DFT results

At the MACE-MPA-0 (machine-learned potential) level, MgPt4PdSb in P4/mmm shows a volume of 17.2 Å³/atom.

At the GGA-PBEsol level, YIn2AlN4 in I4/mmm shows an energy of formation of -0.61 eV/atom.

According to HSE12, CaLaCo2Si4 in Amm2 has a density of states within about 0.2 eV of the Fermi level of 0.350 states/eV per atom.

According to HISS, TaRuCu3Pt in R3m has a calculated band gap of 0.00 eV.